Calculated properties

crystal; symmetry; system; method; remark; result; lab value
ScMo2Co3Ge3; Imm2; -; hybrid DFT (HSE06); -; calculated band gap 1.20 eV; -
Cs5Li3Al6TiF30; Cm; -; DFT (r2SCAN); -; calculated least direct gap 4.92 eV; -
MgVO2; I41/amd; (100) surface; DFT (r2SCAN); -; surface energy 1.23 J/m²; -
LiMnF4; P2_1/c; -; hybrid DFT (HSE06); -; volume 11.1 Å³ per atom; -
yttrium vanadate; P4/nbm; -; DFT (r2SCAN); -; magnetic moment 0.00 μB per atom; -
MnScN2; C2/m; -; DFT (r2SCAN); -; "density 5.03 g/cm³; energy above competing phases 47 meV/atom; cohesive energy 5.55 eV/atom"; -
Ba2O(O2); C2/m; -; DFT (r2SCAN); -; volume 18.5 Å³ per atom; -
ZnNi2O4; I4_1/amd; -; r²SCAN+U; the magnetic order is undecided; "largest atomic moment 0.99 μB; magnetisation 0.34 T; lead of parallel spins over the best other order 2 meV per magnetic atom"; -
TiCrGe; I4/mmm; -; DFT (r2SCAN); -; formation energy -0.44 eV per atom; -
gamma-MnO(OH); P21/c; -; r²SCAN+U; -; calculated band gap 1.77 eV; -
FeNiSi; Pnma; spin-paired calculation; DFT (r2SCAN); -; volume 10.5 Å³ per atom; -
BiSbSe3; P21/m; -; r²SCAN+rVV10; -; magnetic moment 0.00 μB per atom; -
ZrTiGe2N5; P2_1/m; -; DFT (r2SCAN); -; volume 11.6 Å³ per atom; -
LaVAl2; C2/m; -; DFT (r2SCAN); -; calculated band gap 0.00 eV; -
trizinc bis(orthophosphate); P-1; -; hybrid DFT (HSE06); -; calculated band gap 5.28 eV; -
ZrVSbO7; P2_1; -; r²SCAN+rVV10; -; magnetic moment 0.00 μB per atom; -
CaBr2F8; I422; -; hybrid DFT (HSE06); -; calculated least direct gap 4.91 eV; -
rubidium auride; P6_3/mmc; -; hybrid DFT (HSE06); -; "calculated least direct gap 2.77 eV; calculated band gap with spin-orbit coupling 2.40 eV"; -
Ni2Cu9P4; I4/m; no spin; r²SCAN+rVV10; -; "density 6.94 g/cm³; cohesive energy 4.14 eV/atom; states at Fermi level 0.41 per eV per atom"; -
copper monoselenide; R-3m; -; r²SCAN+rVV10; -; "density 5.93 g/cm³; energy above competing phases 72 meV/atom; cohesive energy 3.53 eV/atom; states at Fermi level 0.60 per eV per atom"; "CuSe (P63/mmc): cohesive energy = 603 kJ/mol (heats of formation); CuSe (klockmannite, P63/mmc): density = 6.122 g/cm³ (298 K, X-ray density)"
Sn3VO5; Pmmn; -; DFT (r2SCAN); -; volume 15.3 Å³ per atom; -
Ni3Pd2; R-3m; -; DFT (r2SCAN); -; formation energy 0.06 eV per atom; -
ZnTi2GeS6; Cm; -; r²SCAN+rVV10; -; magnetic moment 0.00 μB per atom; -
Cr2InAs3; P3; -; r²SCAN+rVV10; -; "density 5.80 g/cm³; energy above competing phases 206 meV/atom; cohesive energy 3.41 eV/atom; states at Fermi level 0.31 per eV per atom"; -